Simulation summary

- GeSi2N4 [No. 6], uniaxial ε_[010] = +2%, ε⊥ = 0: HSE06+D3(BJ) calculated smallest direct gap 5.340 eV